Calculated properties

* 3C-silicon carbide [F4̄3m, cubic], K dopant on a Si site, charge +1, 2 unpaired electrons, no free-carrier scattering, 1e20 defects/cm³: PBEsol (partly with r2SCAN force constants) + T-matrix and Boltzmann transport (remark: the same calculation in r2SCAN missed its lab check on dopants that give free carriers; the defect's scattering is probably a little low; leaves out scattering by the defect's spin or reorientation; may not be converged in the phonon mesh) lattice thermal conductivity at 300 K with a boundary scattering length of 20 nm 28.0 W/m-K, lattice thermal conductivity at 300 K with a boundary scattering length of 100 nm 58.0 W/m-K, lattice thermal conductivity at 300 K with a boundary scattering length of 1000 nm 89.1 W/m-K
* diamond (carbon), F in an interstitial position, charge +1, no free-carrier scattering, 1e20 defects/cm³: PBEsol (partly with r2SCAN force constants) + T-matrix and Boltzmann transport (remark: the same calculation in r2SCAN missed its lab check on dopants that give free carriers; from a small supercell, whose images affect the defect strongly; rough, as an atom is too loosely held to be harmonic) lattice thermal conductivity at 300 K with defect scattering from force-constant changes only (defect mass neglected) 880 W/m-K